DFT results

[r2SCAN meta-GGA] a-InGaZnO4 model prepared by cooling at 270 K/ps, 12 O atoms (those within 4 Å of the defect) at an O vacancy holding one H (charge +1; as H on metal; the missing O was bonded to 1 Ga and 3 Zn; nearest metals Ga at 1.8 Å, Zn at 2.1 Å, Zn at 2.3 Å, Zn at 2.8 Å and Zn at 2.9 Å) (remark: not checked against measurements; a learned potential made the glass; without the cell's charged background, about 0.2 eV higher per unit of positive charge): site-averaged initial-state O 1s CLBE shift relative to the same sites without the defect = 0.16 eV